Si on B's site next to a vacancy of N in BN in F-43m (charge 0, spin 1, about C3v symmetry) was studied in DD-PBE0 on HSE06 geometries, where its combined contribution of all boron atoms to the net spin magnetisation equals 1.23 electrons, its combined contribution of all nitrogen atoms to the net spin magnetisation equals 0.41 electrons and its combined contribution of all silicon atoms to the net spin magnetisation equals 0.36 electrons.